First-principles data

At the DFT-LDA level, ordered PtGe0.5Si0.5 (space group No. 11) shows a D(E) averaged from about 0.2 eV below to about 0.2 eV above EF of 0.269 states/eV per atom.
At the DFT-LDA level, C2NbSi (space group No. 186) shows a D(E) averaged from about 0.2 eV below to about 0.2 eV above EF of 0.422 states/eV per atom.
According to r²SCAN, the (110) facet of C2TaV (space group No. 123) (6.5 Å slab) has a D(E) averaged from about 0.2 eV below to about 0.2 eV above EF of 0.620 states/eV per atom.
According to PW91, the (100) facet of B2CoNi (space group No. 12) (7.2 Å slab) has a D(E) averaged from about 0.2 eV below to about 0.2 eV above EF of 0.611 states/eV per atom.
According to GGA-PBEsol, the (11-20) facet of ordered Hf0.5Zr0.5 (space group No. 187) (6.3 Å slab) (remark: doubtful) has a D(E) averaged from about 0.2 eV below to about 0.2 eV above EF of 1.103 states/eV per atom.
At the GGA-PBE level, the (100) facet of orthorhombic nickel monogermanide (10.8 Å slab) shows a D(E) averaged from about 0.2 eV below to about 0.2 eV above EF of 0.460 states/eV per atom.
At the PBE+D3(BJ) level, a sheet of NbS2 (space group P63/mmc) (1 layer) shows a D(E) averaged from about 0.2 eV below to about 0.2 eV above EF of 0.864 states/eV per atom.
At the r²SCAN level, the (110) surface of B2 CoAl (space group Pm-3m) (18.1 Å film) shows a D(E) averaged from about 0.2 eV below to about 0.2 eV above EF of 0.430 states/eV per atom.
At the GGA-PBE level, the (110) facet of fcc indium metal (9.8 Å slab) shows a D(E) averaged from about 0.2 eV below to about 0.2 eV above EF of 0.587 states/eV per atom.
At the r²SCAN level, MoSi6Ti2 (space group No. 21) shows a D(E) averaged from about 0.2 eV below to about 0.2 eV above EF of 0.272 states/eV per atom.
At the GGA-PBE level, the (11-20) facet of anti-NiAs-type niobium(III) nitride (7.5 Å slab) shows a D(E) averaged from about 0.2 eV below to about 0.2 eV above EF of 0.524 states/eV per atom.
At the GGA-PBE level, a (110) thin film of FeV (ca. 10 Å thick, outermost vanadium exchanged for aluminum) shows a D(E) averaged from about 0.2 eV below to about 0.2 eV above EF of 0.579 states/eV per atom, a spin polarization P close to the Fermi level of -4.31 % and a maximum site-projected spin moment of 1.145 Bohr magnetons.
According to GGA-PBE, the (001) facet of CoFe2 (space group No. 69) (12.1 Å slab) has a D(E) averaged from about 0.2 eV below to about 0.2 eV above EF of 0.787 states/eV per atom, a spin polarization P close to the Fermi level of -55.37 % and a maximum site-projected spin moment of 2.697 Bohr magnetons.
According to r2SCAN+rVV10, IrRe3 (space group No. 139) has a D(E) averaged from about 0.2 eV below to about 0.2 eV above EF of 0.689 states/eV per atom and an average Fermi velocity of 6.020 10⁵ m/s.
According to GGA-PBE, the (110) surface of Ti2ZnSi (space group Pmmm) (4.5 Å film) has a D(E) averaged from about 0.2 eV below to about 0.2 eV above EF of 1.158 states/eV per atom.
At the GGA-PBE level, a sheet of MoReS4 (space group Cm) (2 layers) shows a D(E) averaged from about 0.2 eV below to about 0.2 eV above EF of 0.461 states/eV per atom.
At the GGA-PBE level, the (001) surface of NiAl4 (space group I4/m) (5.8 Å film) (remark: doubtful) shows a D(E) averaged from about 0.2 eV below to about 0.2 eV above EF of 0.486 states/eV per atom.
According to GGA-PBEsol, the (110) facet of IrNbTa2 (space group No. 225) (4.5 Å slab) has a D(E) averaged from about 0.2 eV below to about 0.2 eV above EF of 1.057 states/eV per atom.
At the GGA-PBEsol level, the (11-20) facet of ordered Hf0.5Zr0.5C (space group No. 187) (10.0 Å slab) shows a D(E) averaged from about 0.2 eV below to about 0.2 eV above EF of 0.393 states/eV per atom.
According to RPBE, a (100) thin film of vanadium(IV) oxide (ca. 9 Å thick, outermost oxygen exchanged for sulfur) has a D(E) averaged from about 0.2 eV below to about 0.2 eV above EF of 0.363 states/eV per atom, a spin polarization P close to the Fermi level of 89.95 % and a maximum site-projected spin moment of 1.399 Bohr magnetons.
According to GGA-PBE, the (11-20) facet of ordered Hf0.5Ti0.5N (space group No. 187) (9.2 Å slab) has a D(E) averaged from about 0.2 eV below to about 0.2 eV above EF of 0.582 states/eV per atom.
According to GGA-PBE, the (100) surface of PtNiAl2 (space group Pmn21) (6.2 Å film) has a D(E) averaged from about 0.2 eV below to about 0.2 eV above EF of 0.455 states/eV per atom.
At the r²SCAN level, the (010) surface of FeSb2 (space group Pnnm) (9.6 Å film) (remark: doubtful) shows a D(E) averaged from about 0.2 eV below to about 0.2 eV above EF of 0.402 states/eV per atom.
At the PBEsol+D3(BJ) level, AlCu3 (space group No. 59) shows a D(E) averaged from about 0.2 eV below to about 0.2 eV above EF of 0.311 states/eV per atom.